Computed values

Compound & Space group & System & Theory & Share of the lattice thermal conductivity that is tunnelling between modes at 300 K by the Boltzmann equation in a learned potential [%] & Share of the heat-carrying phonons' scattering that is by four-phonon collisions at 300 K by the Boltzmann equation in a learned potential [%] & Free path beyond which half of the heat is carried at 300 K by the Boltzmann equation in a learned potential [nm] \\
\hline
barium cadmium phosphide (BaCd$_2$P$_2$) & No. 164 & temperature: 300 & Boltzmann equation in PET-MAD, on a structure that the potential relaxed and DFT didn't & 1 & 22 & 39.9 \\